## K2Sc2Sb2O [I4/mmm]
r2SCAN+rVV10 results
minimum scandium–oxygen bond distance d<sub>min</sub>: 2.24 angstrom
minimum scandium–antimony bond distance d<sub>min</sub>: 3.00 angstrom
minimum potassium–oxygen bond distance d<sub>min</sub>: 3.23 angstrom

## MgPd<sub>3</sub>Au<sub>2</sub> [P-62m, No. 189]
r2SCAN meta-GGA results
minimum palladium–gold bond distance d<sub>min</sub>: 2.81 angstrom
minimum magnesium–palladium bond distance d<sub>min</sub>: 2.83 angstrom

## YIr<sub>4</sub>Zn<sub>8</sub> [I4/mmm, No. 139]
r2SCAN meta-GGA results
minimum iridium–zinc bond distance d<sub>min</sub>: 2.55 angstrom
minimum yttrium–zinc bond distance d<sub>min</sub>: 2.86 angstrom

## Sc<sub>4</sub>N<sub>2</sub>Se<sub>3</sub> [C2/m, No. 12]
r2SCAN meta-GGA results
minimum scandium–nitrogen bond distance d<sub>min</sub>: 1.99 angstrom
minimum scandium–selenium bond distance d<sub>min</sub>: 2.66 angstrom

## GaGeF<sub>5</sub> [Immm, No. 71]
r2SCAN meta-GGA results
minimum gallium–fluorine bond distance d<sub>min</sub>: 1.86 angstrom
minimum germanium–fluorine bond distance d<sub>min</sub>: 2.12 angstrom

## TlV(SeO4)2 [C2/m]
r2SCAN meta-GGA results
minimum selenium–oxygen bond distance d<sub>min</sub>: 1.62 angstrom
minimum vanadium–oxygen bond distance d<sub>min</sub>: 1.99 angstrom
minimum thallium–oxygen bond distance d<sub>min</sub>: 2.94 angstrom

## Hf<sub>4</sub>RhAg [P4/mmm, No. 123]
r2SCAN meta-GGA results
minimum hafnium–rhodium bond distance d<sub>min</sub>: 2.82 angstrom
minimum hafnium–silver bond distance d<sub>min</sub>: 3.00 angstrom

## Cs<sub>3</sub>GdO<sub>3</sub> [C2/m, No. 12]
r2SCAN+rVV10 results
minimum gadolinium–oxygen bond distance d<sub>min</sub>: 2.13 angstrom
minimum cesium–oxygen bond distance d<sub>min</sub>: 2.77 angstrom